At the harmonic transition-state theory on optB88-vdW//rev-vdW-DF2 level, the reaction Co(Me-amd)2* + O* → Co(CH3NC(CH3)NCH2)(Me-amd)* + OH* on Co(0001) (Me-amd: N,N'-dimethylacetamidinate) (remark: the same calculation in rev-vdW-DF2 missed its lab check on barriers) shows a log10(k_f/s⁻¹) at 200 °C, per site at unit coverages of 2.6, a log10(k_f/s⁻¹) at 300 °C, per site at unit coverages of 4.5, a log10(k_f/s⁻¹) at 400 °C, per site at unit coverages of 5.9 and a log10 k_b (s⁻¹ per site, unit coverages) at 300 °C of 7.2.
At the harmonic transition-state theory on RPBE//rev-vdW-DF2 level, the surface reaction HF_ads + O_ads → OH_ads + F_ads on Rh(111) (remark: a lower minimum lies just before the saddle) shows a log10(k_f/s⁻¹) at 200 °C, per site at unit coverages of 6.8, a log10(k_f/s⁻¹) at 300 °C, per site at unit coverages of 7.7 and a log10(k_f/s⁻¹) at 400 °C, per site at unit coverages of 8.3.
At the harmonic transition-state theory on r²SCAN+rVV10//rev-vdW-DF2 level, the elementary step CH2OH* + * → HCHO* + H* on Ru(10-11) (remark: the same calculation in rev-vdW-DF2 missed its lab check on barriers) shows a log10 of the forward rate constant in s⁻¹ at 200 °C of 8.0, a log10 of the forward rate constant in s⁻¹ at 300 °C of 8.9, a log10 of the forward rate constant in s⁻¹ at 400 °C of 9.6 and a log10 k_b (s⁻¹ per site, unit coverages) at 300 °C of -0.2.
At the harmonic transition-state theory on optB88-vdW//rev-vdW-DF2 level, CH3CH2CH3(a) → CH3CH2CH2(a) + H(a) on the Si-terminated (10-12) face of TaSi2 (remark: the same calculation in rev-vdW-DF2 missed its lab check on barriers) shows a log10 of the forward rate constant in s⁻¹ at 200 °C of -1.6, a log10 of the forward rate constant in s⁻¹ at 300 °C of 0.7, a log10 of the forward rate constant in s⁻¹ at 400 °C of 2.3, a log10 k_b (s⁻¹ per site, unit coverages) at 300 °C of 0.8 and a log10 of the probability of reaction per surface impingement from the gas at 300 °C of -10.9.
According to harmonic transition-state theory on optB88-vdW//rev-vdW-DF2, the reaction IrO(cod)* → IrO* + cod* on Ir(211) (cod: 1,5-cyclooctadiene) (remark: the same calculation in rev-vdW-DF2 missed its lab check on barriers) has a log10 of the forward rate constant in s⁻¹ at 200 °C of 4.8, a log10 of the forward rate constant in s⁻¹ at 300 °C of 6.4, a log10 of the forward rate constant in s⁻¹ at 400 °C of 7.5 and a log10 k_b (s⁻¹ per site, unit coverages) at 300 °C of -0.3.
According to harmonic transition-state theory on RPBE//rev-vdW-DF2, the elementary step BHF2* + * → BHF* + F* on W(110) has a log10 of the forward rate constant in s⁻¹ at 200 °C of 10.9, a log10 of the forward rate constant in s⁻¹ at 300 °C of 11.3, a log10 of the forward rate constant in s⁻¹ at 400 °C of 11.6, a log10 k_b (s⁻¹ per site, unit coverages) at 300 °C of 7.1 and a log10 of the probability of reaction per surface impingement from the gas at 300 °C of -0.6.
According to harmonic transition-state theory on rev-vdW-DF2, the reaction SiHN(CH3)2* → N(CH3)2* + SiH* on Mo(110) (remark: this method missed its lab check on barriers) has a log10 of the forward rate constant in s⁻¹ at 200 °C of 7.7, a log10 of the forward rate constant in s⁻¹ at 300 °C of 8.4, a log10 of the forward rate constant in s⁻¹ at 400 °C of 8.9 and a log10 k_b (s⁻¹ per site, unit coverages) at 300 °C of 5.9.
At the harmonic transition-state theory on r²SCAN+rVV10//rev-vdW-DF2 level, the reaction TiCpCl3* → TiCl3* + (Cp)* on Si-terminated C54-TiSi2(111) (remark: the same calculation in rev-vdW-DF2 missed its lab check on barriers; DFT didn't follow the whole path) shows a log10 of the forward rate constant in s⁻¹ at 200 °C of 1.2, a log10 of the forward rate constant in s⁻¹ at 300 °C of 3.1, a log10 of the forward rate constant in s⁻¹ at 400 °C of 4.4 and a log10 of the probability of reaction per surface impingement from the gas at 300 °C of -9.2.
At the harmonic transition-state theory on optB88-vdW//rev-vdW-DF2 level, splitting of chemisorbed CH3 into adsorbed CH2 and a hydrogen adatom on Si-terminated WSi2(112) with the tetragonal structure (remark: the same calculation in rev-vdW-DF2 missed its lab check on barriers; the surface itself rearranges) shows a log10 of the forward rate constant in s⁻¹ at 200 °C of -3.7, a log10 of the forward rate constant in s⁻¹ at 300 °C of -0.9, a log10 of the forward rate constant in s⁻¹ at 400 °C of 1.1 and a log10 k_b (s⁻¹ per site, unit coverages) at 300 °C of 2.9.
At the harmonic transition-state theory on optB88-vdW//rev-vdW-DF2 level, *CHC → *C2 + *H on the N/Ti-terminated TiN(100) facet (remark: the same calculation in rev-vdW-DF2 missed its lab check on barriers) shows a log10 of the forward rate constant in s⁻¹ at 200 °C of -9.2, a log10 of the forward rate constant in s⁻¹ at 300 °C of -5.5, a log10 of the forward rate constant in s⁻¹ at 400 °C of -2.8 and a log10 k_b (s⁻¹ per site, unit coverages) at 300 °C of 7.5.
According to harmonic transition-state theory on rev-vdW-DF2, the reaction Al(CH3)2Cl* → Al(CH3)2* + Cl* on Al-terminated θ-CuAl2(001) precovered with 2.2 acac per nm² (1.83 nm² cell, acac: acetylacetonate) (remark: this method missed its lab check on clean surfaces' barriers; the surface itself rearranges; the layer has a lower arrangement that the search missed; the saddle has no imaginary mode on a rigid slab; may be too fast, as any rise to the separated fragments isn't counted) has a log10 of the forward rate constant in s⁻¹ at 200 °C of 4.1, a log10 of the forward rate constant in s⁻¹ at 300 °C of 5.5 and a log10 of the forward rate constant in s⁻¹ at 400 °C of 6.5.
At the harmonic transition-state theory on RPBE//rev-vdW-DF2 level, *CH3I → *CH3 + *I on the Al/Ni-terminated NiAl(110) facet shows a log10 of the forward rate constant in s⁻¹ at 200 °C of 8.5, a log10 of the forward rate constant in s⁻¹ at 300 °C of 9.4, a log10 of the forward rate constant in s⁻¹ at 400 °C of 10.1, a log10 k_b (s⁻¹ per site, unit coverages) at 300 °C of 4.2 and a log10 of the probability of reaction per surface impingement from the gas at 300 °C of -6.7.
According to harmonic transition-state theory on r²SCAN+rVV10//rev-vdW-DF2, scission of CH2OH* into HCHO* and H* on the (011) face of IrSi terminated by Si (axes b < a < c) (remark: the same calculation in rev-vdW-DF2 missed its lab check on barriers) has a log10 of the forward rate constant in s⁻¹ at 200 °C of 8.8, a log10 of the forward rate constant in s⁻¹ at 300 °C of 9.5, a log10 of the forward rate constant in s⁻¹ at 400 °C of 10.0 and a log10 k_b (s⁻¹ per site, unit coverages) at 300 °C of 1.8.
At the harmonic transition-state theory on r²SCAN+rVV10//rev-vdW-DF2 level, Al(N(CH3)2)Cl2* → Al(N(CH3)2)Cl* + Cl* on the Al/Co-terminated CoAl(110) surface (remark: the same calculation in rev-vdW-DF2 missed its lab check on barriers; the slab's lower magnetic state isn't used) shows a log10 of the forward rate constant in s⁻¹ at 200 °C of 12.1, a log10 of the forward rate constant in s⁻¹ at 300 °C of 12.2, a log10 of the forward rate constant in s⁻¹ at 400 °C of 12.3, a log10 k_b (s⁻¹ per site, unit coverages) at 300 °C of 9.4 and a log10 of the probability of reaction per surface impingement from the gas at 300 °C of 0.0.
According to harmonic transition-state theory on RPBE//rev-vdW-DF2, the reaction CHC* → CH* + C* on Al/Sc-terminated Al3Sc(111) precovered with 13.8 N per nm² (A = 1.16 nm²) (remark: the surface itself rearranges; the layer rearranges into a lower form than its reference; the layer has a lower arrangement that the search missed; the barrier may be too high, as the path starts above the reactants' lowest state; counts from the reactant's rearranged layer; the top may be too high, as its layer is in a higher form than the reactant's; the layer is metastable) has a log10 of the forward rate constant in s⁻¹ at 200 °C of -20.5, a log10 of the forward rate constant in s⁻¹ at 300 °C of -14.8 and a log10 of the forward rate constant in s⁻¹ at 400 °C of -10.9.
According to harmonic transition-state theory on rev-vdW-DF2, the reaction NH3* + O* → NH2* + OH* on Si-terminated tetragonal MoSi2(112) (remark: this method missed its lab check on barriers; the surface itself rearranges; the barrier may be too low, as DFT didn't follow the whole path; a lower minimum lies just before the saddle) has a log10(k_f/s⁻¹) at 200 °C, per site at unit coverages of 11.0, a log10(k_f/s⁻¹) at 300 °C, per site at unit coverages of 11.2 and a log10(k_f/s⁻¹) at 400 °C, per site at unit coverages of 11.3.
According to harmonic transition-state theory on RPBE//rev-vdW-DF2, the reaction SiClI2* → SiI2* + Cl* on Co/Si-terminated CoSi2(110) has a log10 of the forward rate constant in s⁻¹ at 200 °C of 8.6, a log10 of the forward rate constant in s⁻¹ at 300 °C of 9.3 and a log10 of the forward rate constant in s⁻¹ at 400 °C of 9.8.
At the harmonic transition-state theory on RPBE//rev-vdW-DF2 level, the reaction Rh(acac)3* → Rh(acac)2* + acac* on Si-terminated MnP-type RhSi(011) (axes b < a < c) precovered with 2.5 N(CH3)2 per nm² (1.58 nm² cell, acac: acetylacetonate) (remark: a lower path may have been missed; may be too fast, as any rise to the separated fragments isn't counted; the reactant is unbound in this method, so this means little) shows a log10 of the forward rate constant in s⁻¹ at 200 °C of -22.6, a log10 of the forward rate constant in s⁻¹ at 300 °C of -16.9 and a log10 of the forward rate constant in s⁻¹ at 400 °C of -12.9.
According to harmonic transition-state theory on r²SCAN+rVV10//rev-vdW-DF2, the reaction Ta(HF)(NH)F* → Ta(NH)F* + HF* on N-terminated ε-TaN(10-11) (remark: the same calculation in rev-vdW-DF2 missed its lab check on barriers; freeing the products takes more than this barrier; a reactant or product has no intact minimum) has a log10 of the forward rate constant in s⁻¹ at 200 °C of 7.5, a log10 of the forward rate constant in s⁻¹ at 300 °C of 8.5 and a log10 of the forward rate constant in s⁻¹ at 400 °C of 9.3.
According to harmonic transition-state theory on rev-vdW-DF2, the reaction Co(Me-amd)* → Co* + Me-amd* on Co/Si-terminated CoSi(100) (Me-amd: N,N'-dimethylacetamidinate) (remark: this method missed its lab check on barriers) has a log10 of the forward rate constant in s⁻¹ at 200 °C of 6.3, a log10 of the forward rate constant in s⁻¹ at 300 °C of 7.5, a log10 of the forward rate constant in s⁻¹ at 400 °C of 8.3 and a log10 k_b (s⁻¹ per site, unit coverages) at 300 °C of 10.0.
At the harmonic transition-state theory on optB88-vdW//rev-vdW-DF2 level, the reaction Al(Me-amd)* → Al* + Me-amd* on Al/Rh-terminated RhAl(110) (Me-amd: N,N'-dimethylacetamidinate) (remark: the same calculation in rev-vdW-DF2 missed its lab check on barriers; DFT didn't follow the whole path) shows a log10 of the forward rate constant in s⁻¹ at 200 °C of -3.1, a log10 of the forward rate constant in s⁻¹ at 300 °C of -0.7, a log10 of the forward rate constant in s⁻¹ at 400 °C of 0.9 and a log10 k_b (s⁻¹ per site, unit coverages) at 300 °C of 9.7.
At the harmonic transition-state theory on optB88-vdW//rev-vdW-DF2 level, the reaction CH2CNC* → CH2C* + CN* on Al-terminated RuAl(100) (remark: the same calculation in rev-vdW-DF2 missed its lab check on barriers) shows a log10 of the forward rate constant in s⁻¹ at 200 °C of -0.7, a log10 of the forward rate constant in s⁻¹ at 300 °C of 1.4, a log10 of the forward rate constant in s⁻¹ at 400 °C of 3.0 and a log10 k_b (s⁻¹ per site, unit coverages) at 300 °C of -1.5.
At the harmonic transition-state theory on optB88-vdW//rev-vdW-DF2 level, CHNH2(a) → CHNH(a) + H(a) on the Si-terminated (111) face of NiSi2 (remark: the same calculation in rev-vdW-DF2 missed its lab check on barriers) shows a log10 of the forward rate constant in s⁻¹ at 200 °C of 6.9, a log10 of the forward rate constant in s⁻¹ at 300 °C of 8.0, a log10 of the forward rate constant in s⁻¹ at 400 °C of 8.7 and a log10 k_b (s⁻¹ per site, unit coverages) at 300 °C of 6.9.
At the harmonic transition-state theory on optB88-vdW//rev-vdW-DF2 level, PF3* ⟶ PF2* + F* at the Ni-terminated (100) facet of δ-phase Ni2Si (lattice constants b < a < c) (remark: the same calculation in rev-vdW-DF2 missed its lab check on barriers) shows a log10 of the forward rate constant in s⁻¹ at 200 °C of 0.8, a log10 of the forward rate constant in s⁻¹ at 300 °C of 2.9, a log10 of the forward rate constant in s⁻¹ at 400 °C of 4.4, a log10 k_b (s⁻¹ per site, unit coverages) at 300 °C of 1.9 and a log10 of the probability of reaction per surface impingement from the gas at 300 °C of -0.3.